Calculated properties

Compound & Case & Method & Remark & Result \\
\hline
splitting of the silicon model compound Si(OH)$_{2}$F-SiH$_{3}$ at the Si-Si bond by the OH⁻ anion in water & plus 3 explicit H2O, etchant conc. 1 M, proceeding associatively & PBE0-D3(BJ)/SMD//B3LYP-D4 & this method missed its lab check & free energy of the pre-reaction complex with respect to the isolated reactants at 25 °C -25.7 kJ mol⁻¹; ΔG$_{TS1}$ relative to the sum of the isolated reactants (Si–O bond making, T = 25 °C) 25.7 kJ mol⁻¹; free energy of intermediate 1 (adduct) at 25 °C with respect to the separated reactants -18.8 kJ mol⁻¹; ΔG‡ of TS2 (Si–Si scission, 25 °C) measured from the separated reactants 4.6 kJ mol⁻¹; ΔG of the second intermediate vs. separated reactants (bond broken, new group bound to the center, 25 °C) -24.0 kJ mol⁻¹; free energy of the H-transfer transition state TS3 relative to the isolated reactants at 25 °C -25.0 kJ mol⁻¹ \\
the aqueous cleavage of the Zn-O bond of Zn(OH)(H2O)2-OSn(OH)3 (a cluster model of an oxide of In, Ga, Zn or Sn, such as IGZO or ITO) by acid hydrolysis with H3O⁺ & 3 further explicit waters, etchant at 1 mol/L, hydrolysis & PBE0-D3(BJ)/SMD//B3LYP-D4 & this method missed its lab check; a structure keeps a stray imaginary mode; includes the metal's uptake of water; the metal may hold too few waters; forms with a further bridge, which can be much lower, were left out & free energy of the pre-reaction complex with respect to the isolated reactants at 25 °C -113.6 kJ mol⁻¹ \\